BaRhPdBi2 (P21/m) | r²SCAN+rVV10 | states at the Fermi level 0.61 per eV per atom
Mg5Pt4Au (P4/mmm) | r2SCAN meta-GGA | states at the Fermi level 0.22 per eV per atom
Ba3PtIn2 (C2/c) | r2SCAN meta-GGA | states at the Fermi level 0.69 per eV per atom
Mg3Rh2IrIn3 (P-62m) | r2SCAN meta-GGA | states at the Fermi level 0.44 per eV per atom
Cu2ZrGa (Fm-3m) | r2SCAN meta-GGA | states at the Fermi level 0.28 per eV per atom
AuInP2 (C2/m) | r2SCAN meta-GGA | states at the Fermi level 0.20 per eV per atom
La3Pd2ZnIn3 (P-62m) | r2SCAN meta-GGA | states at the Fermi level 0.45 per eV per atom
Ta2V3Cu (P63/mmc) | r2SCAN meta-GGA | states at the Fermi level 0.81 per eV per atom
Sc2ZrNiCu2Ga3 (Amm2) | r2SCAN meta-GGA | states at the Fermi level 0.44 per eV per atom
Th2Pt3CuAl4 (P-4m2) | r2SCAN meta-GGA | states at the Fermi level 0.59 per eV per atom
Sn6P2TeSe3 (C2/m) | r²SCAN+rVV10 | states at the Fermi level 0.37 per eV per atom
Ba4AuI2Br (P2/m) | r²SCAN+rVV10 | states at the Fermi level 0.53 per eV per atom
La2Zn3Si6 (Cmcm) | r2SCAN meta-GGA | states at the Fermi level 0.24 per eV per atom
Hf5Ru4Cu (P4/mmm) | r2SCAN meta-GGA | states at the Fermi level 0.33 per eV per atom
rock-salt ThN | r2SCAN meta-GGA | states at the Fermi level 0.51 per eV per atom
Mg2Ru5AlP2 (P4/mbm) | r2SCAN meta-GGA | states at the Fermi level 0.56 per eV per atom
NbCrSi (P-62m) | r2SCAN meta-GGA | states at the Fermi level 0.48 per eV per atom
MgGa5Al (P4/mmm) | r2SCAN meta-GGA | states at the Fermi level 0.32 per eV per atom
AgSn (P63/mmc) | r2SCAN meta-GGA | states at the Fermi level 0.36 per eV per atom
MnCu2Zn (Fm-3m) | r2SCAN meta-GGA | states at the Fermi level 0.40 per eV per atom
ZrCrPt14 (P4/mmm) | r2SCAN meta-GGA | states at the Fermi level 1.14 per eV per atom
Ce2PdCuSb4 (P-4m2) | r²SCAN+rVV10 | states at the Fermi level 0.68 per eV per atom
CaNi2Sb2 (I4/mmm) | r2SCAN meta-GGA | states at the Fermi level 0.45 per eV per atom
CaRh6Ge4 (P-6m2) | r2SCAN meta-GGA | states at the Fermi level 0.39 per eV per atom
BaSrPd2As2 (P-3m1) | r²SCAN+rVV10 | states at the Fermi level 0.65 per eV per atom
Ca2Pt4Sn3 (Cmce) | r2SCAN meta-GGA | states at the Fermi level 0.44 per eV per atom
La2Ir3Sb4 (Pnma) | r2SCAN meta-GGA | states at the Fermi level 0.58 per eV per atom
ScTiZn2 (Fm-3m) | r2SCAN meta-GGA | states at the Fermi level 0.46 per eV per atom
Sc2Cr4Ge3C3 (C2/c) | r2SCAN meta-GGA | states at the Fermi level 0.29 per eV per atom
Ba2SrTaO6 (P21/c) | r2SCAN meta-GGA | states at the Fermi level 0.42 per eV per atom
HfPt2Zn (Fm-3m) | r2SCAN meta-GGA | states at the Fermi level 0.43 per eV per atom
Ca5Au6 (Immm) | r2SCAN meta-GGA | states at the Fermi level 0.52 per eV per atom